Computed values

We ran ωB97M-V//ωB97X-D3(BJ) on the gas-phase dissociation WOCl4(NHMe2) → WOCl4 + HNMe2 (remark: not checked against measurements) and found that its BDE at 0 K is 1.09 eV. When the gas-phase dissociation IrH3 → IrH2 + H is calculated with ωB97M-V//ωB97X-D3(BJ) (remark: not checked against measurements), the BDE at 0 K is 3.10 eV. When the gas-phase dissociation BH2(SMe) → BH(SMe) + H is calculated with PBE0-D3(BJ)//ωB97X-D3(BJ) (remark: not checked against measurements), the BDE at 0 K is 4.23 eV. When the loss of one W atom from W(N2) to give N2 in the gas phase is calculated with CCSD(T)//ωB97X-D3(BJ) (remark: not checked against measurements; includes a large, rough spin-orbit shift; a ground state's spin is unsure), the BDE at 0 K is 0.55 eV.